Computed values

r²SCAN+U predicts that Fe₃Co₅Ca₄Sr₄O₂₄ (P1) has a magnetization M of 0.7 μB per atom.
r²SCAN+U predicts that NiV2Te2O10 (P-1) has a magnetization M of 0.0 μB per atom.
r²SCAN+U predicts that FeCdF₅ (C2/c) has a magnetization M of 0.0 μB per atom.
r²SCAN+U gives Fe₂LiKCs₄F₁₂ (R-3m) a magnetization M of 0.0 μB per atom.
r²SCAN+U gives PuLaKCl₆ (P-31c) a magnetization M of 0.7 μB per atom.
r²SCAN gives Cu₃Pd₂Ni (P4/mmm) a magnetization M of 0.0 μB per atom.
r²SCAN gives LaCo2GaC (Cmcm) a magnetization M of 0.0 μB per atom.
r²SCAN+U predicts that CoMg₂O₄ (Fd-3m) has a magnetization M of 0.0 μB per atom.